Computed values

a-InGaZnO4 cooled at a rate of 270 × 10¹² K/s, O atom (bonded to 1 Ga and 3 Zn at 1.88 to 2.03 Å), non-defective cell, melt-quench realization 6
functional: r2SCAN with semicore states
remark: such values missed their lab check; a learned potential made the glass
¹⁷O C_Q: 2.18 MHz